r²SCAN+U predicts that Li2Mn5Si5O16 (space group P1) has an energy of formation of -2.64 eV/atom. r²SCAN+rVV10 gives La2SnSe5 (space group Pbam) an energy of formation of -1.67 eV/atom.